We ran WC on the orthorhombic ordered Ta0.5Nb0.5N(100) surface [Imm2] (5.9 Å thin film) and found that its work function is 3.86 eV.